First-principles data

Task: estimate the r2SCAN result for TiTaInC (P-6m2).
Answer: density ρ 9.746 g/cm3, mean nearest-neighbour (NN) spacing 2.359 Å, cell length a 3.117 Å, lattice parameter c 14.40 Å and avg. NN distance at the Ta site (3 neighbors) 2.193 Å

Q: What does r2SCAN give for Rb2AgTeH (P4/mmm)?
A: The density ρ is 4.498 g/cm3, the mean nearest-neighbour (NN) spacing is 2.753 Å and the average nearest-neighbor distance around Ag (CN = 2) is 1.890 Å.

Q: What does r2SCAN give for NiCu2Pt (P4/mmm)?
A: The density ρ is 12.92 g/cm3, the mean nearest-neighbour (NN) spacing is 2.574 Å, the cell length a is 3.640 Å, the lattice parameter c is 3.693 Å and the avg. NN distance at the Pt site (12 neighbors) is 2.587 Å.

Q: What does HSE06 give for tetragonal K₅AuO₂Se (P4/mmm, #123)?
A: The density ρ is 3.251 g/cm3, the mean nearest-neighbour (NN) spacing is 2.526 Å, the cell length a is 5.301 Å, the lattice parameter c is 9.152 Å and the avg. NN distance at the Se site (12 neighbors) is 3.579 Å.

Q: What does HSE06+D3 give for rhombohedral SrTeSO₆ (R3, #146)?
A: The density ρ is 2.847 g/cm3, the mean nearest-neighbour (NN) spacing is 1.714 Å, the cell length a is 6.178 Å, the lattice parameter c is 18.18 Å, the average nearest-neighbor distance around S (CN = 3) is 1.443 Å and the average nearest-neighbor distance around Te (CN = 3) is 1.801 Å.

Task: estimate the r2SCAN result for InSi (Cmcm).
Answer: density ρ 5.478 g/cm3, mean nearest-neighbour (NN) spacing 2.725 Å, cell length a 3.331 Å, unit-cell edge length b 15.32 Å, lattice parameter c 3.396 Å and avg. NN distance at the Si site (12 neighbors) 2.970 Å

Q: What does r2SCAN give for hexagonal sodium indate (NaInO₂) (P6₃/mmc, #194)?
A: The density ρ is 5.626 g/cm3, the mean nearest-neighbour (NN) spacing is 2.266 Å, the cell length a is 3.230 Å, the lattice parameter c is 11.09 Å and the avg. NN distance at the In site (6 neighbors) is 2.202 Å.

Task: estimate the PBEsol result for orthorhombic MgCd₂Zn₂Se₅ (Imm2, #44).
Answer: density ρ 5.081 g/cm3, mean nearest-neighbour (NN) spacing 2.528 Å, cell length a 4.135 Å, unit-cell edge length b 4.139 Å, lattice parameter c 29.58 Å and avg. NN distance at the Se site (4 neighbors) 2.545 Å

Task: estimate the PBEsol result for TlHBr (Immm).
Answer: density ρ 5.123 g/cm3, mean nearest-neighbour (NN) spacing 2.291 Å, cell length a 4.529 Å, unit-cell edge length b 4.629 Å and avg. NN distance at the Tl site (7 neighbors) 3.237 Å

Q: What does r2SCAN give for LuNbO4 (Cmc21)?
A: The density ρ is 7.063 g/cm3, the mean nearest-neighbour (NN) spacing is 1.980 Å, the cell length a is 3.788 Å, the unit-cell edge length b is 15.38 Å, the lattice parameter c is 5.359 Å and the avg. NN distance at the Lu site (9 neighbors) is 2.563 Å.

Task: estimate the r2SCAN result for half-Heusler YPdSb (F4̄3m, #216) (-2.4% biaxial strain in the (001) plane).
Answer: density ρ 7.599 g/cm3, mean nearest-neighbour (NN) spacing 2.825 Å, min. Pd–1NN distance 2.825 Å, maximum distance from Pd to its first-shell neighbors 2.825 Å and relative change in the (001) interplanar spacing 2.249 %

As measured, MgTe (hexagonal, P63mc) has a density of 3.86 g/cm³.
Task: estimate the r2SCAN result for trigonal magnesium telluride (MgTe) (P3m1, #156).
Answer: density ρ 3.731 g/cm3, mean nearest-neighbour (NN) spacing 2.799 Å, cell length a 4.576 Å, lattice parameter c 22.37 Å and avg. NN distance at the Te site (4 neighbors) 2.800 Å

Task: estimate the HSE06 result for monoclinic YNbS₄ (P2/c, #13).
Answer: density ρ 3.968 g/cm3, mean nearest-neighbour (NN) spacing 2.442 Å, cell length a 6.236 Å, unit-cell edge length b 6.601 Å, lattice parameter c 6.486 Å and β angle of the conventional unit cell 103.6 °

Q: What does r2SCAN+D3(BJ) give for SnTiPtSe6 (R3)?
A: The density ρ is 6.483 g/cm3, the mean nearest-neighbour (NN) spacing is 2.539 Å, the cell length a is 6.400 Å, the lattice parameter c is 18.10 Å, the average nearest-neighbor distance around Pt (CN = 6) is 2.522 Å and the average nearest-neighbor distance around Ti (CN = 6) is 2.584 Å.

Task: estimate the r2SCAN result for orthorhombic MoTi₃C₂Si₂ (Pmm2, #25).
Answer: density ρ 4.912 g/cm3, mean nearest-neighbour (NN) spacing 2.256 Å, cell length a 2.982 Å, unit-cell edge length b 5.607 Å, lattice parameter c 6.465 Å and avg. NN distance at the Mo site (2 neighbors) 2.164 Å

Q: What does HSE06 give for rhombohedral LuAuTe₂ (R3̄m, #166)?
A: The density ρ is 7.201 g/cm3, the mean nearest-neighbour (NN) spacing is 2.686 Å, the cell length a is 4.473 Å, the lattice parameter c is 25.03 Å and the avg. NN distance at the Lu site (6 neighbors) is 3.040 Å.